Simulation summary

NiAs-type PtSn (P63/mmc), V substituting for Sn, 1 in 16 by DFT (PBEsol) → DOS within ~0.4 eV of EF 0.468 states/eV per atom, electron spin polarization in an energy window around EF 18.95 %, total magnetization of the cell 1.951 Bohr magnetons, maximum spin magnetic moment on a single atom 1.736 Bohr magnetons
Br2CaHg (R-3m, No. 166), (11-20) facet, 14.5 Å film by DFT (r2SCAN) → specific surface energy 0.25 J/m2
B2BaIrRh (I-4m2, No. 119), neutral Ba self-interstitial, 25-atom cell, from the pure elements by hybrid DFT (HSE06) (remark: doubtful: it includes the strain energy of another functional's geometry) → energy of formation 4.25 eV
CaFHO (Pmn2_1, No. 31), (100) facet, 10.6 Å film by PBEsol+D3(BJ) → E_vac − E_CBM 1.54 eV
MoNb14Rh (P4/mmm, No. 123), Ta-for-Nb substitution (site 1 of 5), 1 in 28 by DFT (r2SCAN) → DOS within ~0.4 eV of EF 1.015 states/eV per atom
MgN2Zr (I4_1/amd, No. 141) by DFT (PBEsol) → mean atomic volume 11.3 Å^3/atom
AsCuGeSe (R3m, No. 160), neutral Se self-interstitial, 28-atom cell, from the pure elements by optPBE-vdW (remark: doubtful: it includes the strain energy of another functional's geometry) → energy of formation 2.32 eV
ordered BaSn0.5Ge0.5 (Amm2, No. 38) by DFT-LDA → mean atomic volume 33.9 Å^3/atom
Hf6N2O (P-31m, No. 162), Se-for-N substitution, 1 in 6 by rev-vdW-DF2 → substitutional energy 3.76 eV
C3Nb2Ta (P4/nmm, No. 129), (100) facet, 7.9 Å film by hybrid DFT (HSE06) (remark: doubtful: it includes the strain energy of another functional's geometry) → specific surface energy 3.46 J/m2
Rh3S8 (R-3, No. 148), neutral S self-interstitial, 33-atom cell, Rh-rich by DFT (r2SCAN) → energy of formation 4.01 eV
La2MnPt4Si3 (P-4m2, No. 115), neutral La vacancy defect, 30-atom cell by DFT (PBEsol) (remark: not the ground state) → DOS within ~0.4 eV of EF 0.628 states/eV per atom, electron spin polarization in an energy window around EF -4.58 %, total magnetization of the cell 11.12 Bohr magnetons, maximum spin magnetic moment on a single atom 3.563 Bohr magnetons